Simulation summary

Calculations on dissolved Zn in RuTi (Pm-3m) (rich limits set by the pure elements or spontaneous vacancies, ignoring other compounds) with RPBE on r²SCAN geometries (remark: the same calculation in r2SCAN missed its lab check; this route is in doubt) yield a Q (V_Ru mechanism, equilibrium, Ru-rich, from the most stable site) of 8.28 eV and an equilibrium activation energy Q for diffusion via Ru vacancies in the Ti-rich limit, measured from its lowest-energy site of 4.84 eV. With PBEsol on r²SCAN geometries, we obtain for Sc impurity in RuSi (Pm$\bar{3}$m, cubic) (rich limits from the elemental reference phases or the onset of spontaneous vacancy formation, neglecting secondary compound phases) (remark: the same calculation in r2SCAN missed its lab check; may not be converged with the cell's size; this route is in doubt) a Q (V_Ru mechanism, equilibrium, Ru-rich, from the most stable site) of 7.86 eV and an equilibrium activation energy Q for diffusion via Ru vacancies in the Si-rich limit, measured from its lowest-energy site of 5.10 eV.